{"formula": "MoO(OH)Cl2 adsorbed on Si-terminated Mo3Si(110)", "xc": "rev-vdW-DF2", "d_max(Mo-O) within the adsorbate [Å]": 2.15, "d_O–H of the adsorbed species [Å]": 0.99}